Crystal; Symmetry; Functional; Result
Ba7SbSe5; Cmcm; r2SCAN+rVV10; states at Fermi level with spin-orbit coupling 0.12 per eV per atom
Rh5AuGa4; P4/mmm; DFT (r2SCAN); states at Fermi level with spin-orbit coupling 0.30 per eV per atom
Au6Ca5In; No. 71; DFT (r2SCAN); states at Fermi level with spin-orbit coupling 0.43 per eV per atom
Li4S8Sc3Ta; No. 166; DFT (r2SCAN); "states at Fermi level with spin-orbit coupling 0.27 per eV per atom; cohesive energy with spin-orbit coupling 4.88 eV/atom"
BiLa6Mg5; No. 65; DFT (r2SCAN); states at Fermi level with spin-orbit coupling 0.78 per eV per atom
Ba2LaPt4Sn3; No. 115; DFT (r2SCAN); states at Fermi level with spin-orbit coupling 0.50 per eV per atom
HfIrPdZn; No. 216; DFT (r2SCAN); states at Fermi level with spin-orbit coupling 0.49 per eV per atom
Ca2NiPt4Sb3; No. 115; DFT (r2SCAN); states at Fermi level with spin-orbit coupling 0.48 per eV per atom